Simulation summary

Crystal & System & Method & Remark & Result \\
\hline
clean (10-10) surface of AlN & reaction NH3(g) → NH2* + H* (dissociative adsorption; NH2 goes to the Al atom and H to the N atom) at two top atoms that face each other across a trough (bare Al and bare N), surface cell area 1.23 nm² & r²SCAN+rVV10 & - & zero-point energy correction to the activation energy from the adsorbed state -0.14 eV; zero-point energy correction to the transition-state energy relative to the separated reactants -0.03 eV; ΔZPE_ads before reaction 0.11 eV; zero-point correction to ΔE$_{rxn}$, from the separated reactants to the product 0.04 eV \\
aminated monoclinic HfO$_{2}$(001), with 3.8 bridging NH$_{2}$ and 3.8 bridging OH per nm² & etch step *Hf + *OH + HI(g) → *Hf-I + H2O(g) (HI turning OH into H2O), surface unit cell of 1.06 nm² & r²SCAN+rVV10 & the path doesn't form the gaseous product; the surface is metastable, as it has a lower form & zero-point correction to the activation barrier from the adsorbed state -0.03 eV; zero-point energy correction to the transition-state energy, relative to the separated reactants 0.00 eV \\
Ge(100)-(2×1), with one Br on each dimer atom & etch step (*Ge)GeBr3 → *GeBr + GeBr2(g) (GeBr2 leaving; once the site has reacted with 2 Br2), 1.28 nm² cell & r²SCAN+rVV10 & a state is metallic, and so sensitive to the k-mesh; includes the strain of a crowded layer; other bonds change too; the group first parts from its back bond; the path was followed in a higher electronic state & zero-point correction to the activation barrier (from an intermediate) -0.02 eV \\
α-cristobalite SiO$_{2}$(101) with single silanols (one OH per surface Si) at 4.9 per nm² & reaction O-VO(OiPr)2* + H → O-VO(OiPr)* + iPrOH (ligand's removal by a hydrogen atom; following O-H* + VO(OiPr)3 → O-VO(OiPr)2* + iPrOH; the grafted V is bonded to one O of the surface), surface cell area 1.63 nm² & r²SCAN+rVV10 & - & zero-point energy correction to the activation energy from the adsorbed state 0.03 eV; zero-point energy correction to the transition-state energy relative to the separated reactants 0.05 eV; ΔZPE_ads before reaction 0.02 eV; ΔE$_{ZPE}$ of the overall reaction, from separated reactants to separated products 0.24 eV \\